At the r²SCAN+rVV10 level, Cu(111)/ZrC(110) shows a work of separation of 2.98 J/m^2, a W_adh (upper limit 2 × metal surface energy) of 2.98 J/m^2 and a contact angle θ of 52 °.
According to r²SCAN+rVV10, a tetragonal In(101)/TaN(10-10) (P-62m) junction has a work of separation of 2.18 J/m^2, a shortest interfacial contact distance of 2.35 Å and a work function difference (In minus TaN) of -0.75 eV.
At the r²SCAN+rVV10 level, a hexagonal YCo5(0001)/SiO2(101) (I-42d) junction (remark: this method failed a lab check: work of separation) shows a work of separation of 1.79 J/m^2.
According to r²SCAN+rVV10, a TaN(10-10) (P-62m)/cubic NdB6(111) junction has a work of separation of 3.24 J/m^2, a shortest interfacial contact distance of 2.23 Å and a work function difference (TaN minus NdB6) of 0.47 eV.
At the r²SCAN+rVV10 level, an orthorhombic BaCu2Se2(101)/InSe(0001) (P63/mmc) junction shows a work of separation of 0.31 J/m^2, a shortest interfacial contact distance of 2.36 Å and an interface dipole (ID) of 0.09 eV.
According to r²SCAN+rVV10, a cubic ZnSe(111)A/trigonal La2O3(0001) junction has a work of separation of 1.13 J/m^2, a shortest interfacial contact distance of 2.04 Å and an interface dipole (ID) of 1.14 eV.
At the r²SCAN+rVV10 level, an orthorhombic PtF4(010)/tetragonal BaHBr(101) junction shows a work of separation of 2.04 J/m^2 and an interface dipole (ID) of 2.95 eV.
At the r²SCAN+rVV10 level, Immm Ti3B4(001) on P41212 SiO2(001) (remark: this method failed a lab check: work of separation) shows a work of separation of 1.27 J/m^2.